DFT results

1. cubic AgInGaBi in F-43m: r²SCAN electrons per atom (filled shells, Ga 4s) 1.5, band centre from the Fermi level (filled shells, Ga 4s) -5.26 eV, electrons per atom (filled shells, Ga 4p) 1.8, electrons per atom (filled shells, Bi 6s) 1.8, band centre from the Fermi level (filled shells, Bi 6s) -10.82 eV, electrons per atom (filled shells, Bi 6p) 3.1
2. triclinic Er2CuGe4O12 in P-1: r²SCAN site moments without 4f moments (Cu) 0.71 μB
3. tetragonal Ta5Ga2Ge in I4/mcm: r²SCAN elastic constant (C11) 391 GPa, elastic constant (C12) 103 GPa, elastic constant (C13) 136 GPa, elastic constant (C33) 321 GPa, elastic constant (C44) 122 GPa, elastic constant (C66) 119 GPa
4. trigonal LaMgZn2Ge2 in P-3m1: r²SCAN formation energy -0.47 eV/atom
5. Y2Pt5Cu2Zn in P4/mbm: r²SCAN resistivity times mean free path along worst axis 25.2 ×10⁻¹⁶ Ω m²
6. tetragonal Sr2MgPt3Ga4 in P-4m2: r²SCAN field gradient Vzz (Sr) 3.77 ×10²¹ V/m², field gradient's asymmetry (Sr) 0.09, quadrupole coupling size (Sr) 27.8 MHz, highest NQR line (Sr) 4.63 MHz, field gradient Vzz (Mg) 0.26 ×10²¹ V/m², field gradient's asymmetry (Mg) 0.00
7. LiCoSe2 in P-3m1: r²SCAN quadrupole coupling size (Co) 18.3 MHz, highest NQR line (Co) 3.93 MHz, field gradient Vzz (Se) -5.20 ×10²¹ V/m², field gradient's asymmetry (Se) 0.00
8. monoclinic K3MnSc2S6 in C2/m: r²SCAN distance to the next valence band of its spin 0.25 eV
9. Ti2RhPd in P4/mmm: r²SCAN unscreened plasma energy of free electrons 4.79 eV, least unscreened plasma energy over polarisations 4.73 eV, lowest plasmon 11.47 eV, plasmonic quality −ε1/ε2 at 633 nm 0.20, sunlight absorbed by an opaque piece 39 %, daylight through a 10 nm film 26 %
10. monoclinic Bi2PdZrO6 in C2: r²SCAN bulk over shear modulus 2.73, longitudinal sound speed 4.35 km/s, transverse sound speed 2.16 km/s, mean sound speed 2.42 km/s, Debye temperature 298 K, minimum lattice thermal conductivity 0.82 W/(m K)
11. tetragonal ScRhAu2 in I-4m2: r²SCAN resistivity times mean free path along worst axis 17.9 ×10⁻¹⁶ Ω m²
12. trigonal SrCoPuO6 in P-31c: r2SCAN+U electrons per atom (filled shells, O 2p) 4.6, band centre from the valence band top (filled shells, O 2p) -2.78 eV